Computed values

compound	symmetry	case	theory	remark	result
Nb4B2SnAs	P-6m2	(11-20) surface, 6.6 Å film	HSE06 hybrid DFT	doubtful: it includes the strain energy of another functional's geometry	specific surface energy 2.71 J/m2
In8S2Se5Te	P3m1	neutral V_{In} (site 7 of 8), periodic cell with 48 atoms	mBEEF	doubtful	calculated maximum gap around the Fermi energy 0.282 eV
intermetallic Zr3Ir2RhAl3	P31m	neutral C_{i}, 27-atom host supercell, chemical potentials taken from the elemental phases	PET-OMAD-S (machine-learned potential)	-	defect formation energy 1.20 eV
NaAgF2 (sodium silver fluoride)	C2/m	(100) slab, 8.2-Å-thick slab	r2SCAN meta-GGA	-	ionization potential 5.99 eV
intermetallic SrLa2(10-10)	P-3m1	9.8-Å-thick slab	HSE06 hybrid DFT	-	calculated VBM–CBM gap 0.00 eV
CSe5Y6(010)	C2/m	5.9-Å-thick slab	DFT (PBEsol)	-	vacuum work function 2.99 eV
Y2Sb (yttrium antimonide)	P4/nmm	(100) slab, 4.4-Å-thick slab	DFT-LDA	-	vacuum work function 3.41 eV
Ti2TaCrN3	C2/m	-	DFT (PBEsol)	-	D(E) averaged from about 0.4 eV below to about 0.4 eV above E_F 0.498 states/eV per atom; spin polarisation near the Fermi level -2.98 %; maximum site-projected spin moment 0.584 Bohr magnetons; excess enthalpy over a mechanical mixture of I4/mmm Ti2Cr2N3 and I4/mmm Ti2Ta2N3 7.603 meV per atom
Na2MnTiS4	P2/m	-	r2SCAN meta-GGA	-	cell parameter a 6.413 Å; lattice parameter b 3.599 Å; c 6.842 Å
Li2FeBr4	Cmmm	neutral Li vacancy, 28-atom cell	optPBE-vdW	-	total spin magnetic moment of the cell 17 Bohr magnetons; maximum site-projected spin moment 3.559 Bohr magnetons
Nb4N5 (niobium nitride)	I4/m	(110) slab, 19.3-Å-thick slab	r2SCAN meta-GGA	-	D(E) averaged from about 0.2 eV below to about 0.2 eV above E_F 0.195 states/eV per atom
intermetallic V3Al	Pm-3n	As_{Al}, 1/8 substitution	SevenNet-l3i5 (machine-learned potential)	-	energy of substitution -1.55 eV